DFT results

Formula  Space group  Theory  Formation enthalpy [eV per atom]
TaNb3B4  Pmm2  r²SCAN  -0.86
ZnBe2MoN4  I-42m  r²SCANh  -0.67